DFT results

DFT-r2SCAN gives PdAu2Zn6 (#12) a colour CIELAB (L*) of 86, a colour CIELAB (a*) of 0.00, a colour CIELAB (b*) of 2 and a colour CIELAB (C*) of 2.